| compound | system | functional | remark | result |
|---|---|---|---|---|
| gaseous ZrBr2⁻ | doublet, anion of: zirconium dibromide | ωB97X-D3(BJ) | a ground state's spin is unsure | zero-point energy correction 0.034 eV |
| gaseous MgH(OEt) | name: ethoxohydridomagnesium | ωB97X-D3(BJ) | - | zero-point energy correction 2.049 eV |
| gaseous In(OMe)3 | name: trimethoxoindium | ωB97X-D3(BJ) | - | zero-point energy correction 3.378 eV |
| gaseous Ta(NtBu)(NEtMe)2 | name: (tert-butylimido)bis(ethylmethylamido)tantalum | ωB97X-D3(BJ) | - | zero-point energy correction 9.494 eV |
| gaseous NiCl⁻ | triplet, anion of: nickel monochloride | ωB97X-D3(BJ) | a ground state's spin is unsure | zero-point energy correction 0.016 eV; harmonic wave number ν̃_harm 265 cm^-1 |
| gaseous InCl(NMe2)2⁺ | doublet, cation of: chlorobis(dimethylamido)indium | ωB97X-D3(BJ) | - | zero-point energy correction 4.466 eV |
| gaseous In(NCO)3⁻ | doublet, anion of: tris(isocyanato)indium | ωB97X-D3(BJ) | - | zero-point energy correction 1.044 eV |
| gaseous Ru(O2CH)3⁺ | triplet, cation of: tris(formato)ruthenium | ωB97X-D3(BJ) | - | zero-point energy correction 2.013 eV |
| gaseous Se(SiH3)Cl⁺ | doublet, cation of: chloro(silyl)selenium | ωB97X-D3(BJ) | - | zero-point energy correction 0.734 eV; harmonic wavenumber of the lowest-frequency vibration 98 cm^-1; largest harmonic wavenumber 2342 cm^-1 |
| gaseous Ni(MeCp)(allyl)⁺ | doublet, rearranged, cation of: (allyl)(methylcyclopentadienyl)nickel | ωB97X-D3(BJ) | - | zero-point energy correction 5.073 eV |
| gaseous CF3O⁺ | triplet, much stretched, cation of: trifluoromethoxy radical | ωB97X-D3(BJ) | DFT may falsely share the charge between the ion's pieces | zero-point energy correction 0.414 eV; harmonic wavenumber of the lowest-frequency vibration 172 cm^-1; largest harmonic wavenumber 1591 cm^-1 |
| gaseous SnH(NH2)2⁺ | singlet, cation of: diamidohydridotin | ωB97X-D3(BJ) | - | zero-point energy correction 1.581 eV; harmonic wavenumber of the lowest-frequency vibration 166 cm^-1; largest harmonic wavenumber 3712 cm^-1 |
| gaseous Ru(CO) | name: carbonylruthenium | ωB97X-D3(BJ) | - | zero-point energy correction 0.207 eV |
| gaseous AlMe(OSiH3) | name: methyl(siloxo)aluminium | ωB97X-D3(BJ) | - | zero-point energy correction 1.769 eV |
| gaseous Si(OMe)3(O2CH)⁻ | doublet, anion of: (formato)trimethoxysilane | ωB97X-D3(BJ) | the ion is at best metastable | zero-point energy correction 4.137 eV |
| gaseous InEt2Cl | name: chlorodiethylindium | ωB97X-D3(BJ) | - | zero-point energy correction 3.569 eV |